Simulation summary

Crystal, Symmetry, Case, Functional, Result, observed
SiO2 molecular sieve with the ATO structure at 6 bar and 250 K, -, -, PBE-D3(BJ), energy above the quartz form 8.5 kJ/mol per T, -
Rb3NaW2O8, P-3m1, -, r2SCAN meta-GGA, volume 18.5 Å³ per atom, -
K3W2Co4As6, "I4/mmm, tetragonal", -, r2SCAN meta-GGA, energy of formation -0.33 eV per atom, -
CdCl2, "P4_2/nmc, tetragonal", -, r2SCAN+D4, density 4.09 g/cm³, CdCl2 (R-3m): density 4.05 g/cm³ (given as relative density)
RbPaO3, "Pm-3m, cubic", (110) face, r2SCAN+rVV10, surface energy 1.24 J/m², -
IrSi2, "Fm-3m, cubic", -, r2SCAN meta-GGA, density 9.03 g/cm³; cohesive energy 6.01 eV/atom; states at Fermi level 0.308 per eV per atom, -
PbYCuS3, "Pnma, orthorhombic", -, r2SCAN+rVV10, mean electron mass 0.77 electron masses, -
NbAsS2, "R-3m, rhombohedral", -, r2SCAN meta-GGA, volume 21.9 Å³ per atom, -
Sn incorporated in Ge(001) at ε = +1% under Cl exposure with Δμ(Cl) = −0.35 eV, -, -, LDA, clearing potential -0.902 eV; mean surface stress 0.0379 N/m; distance to a phase boundary 0.21 eV; segregation energy -0.200 eV, -
HfZr2, "P-6m2, hexagonal", (21-30) face, r2SCAN meta-GGA, surface energy 2.02 J/m², -
Pd(111) surface under −1.7% strain at 180 °C, -, -, RPBE harmonic vibrations, M-CO stretch of atop CO 442 cm⁻¹, -
"In2O3: In2O3 with 3 O removed, in charge state +2, structure 61d4c4", -, -, r2SCAN meta-GGA, energy from the start 0.11 eV, -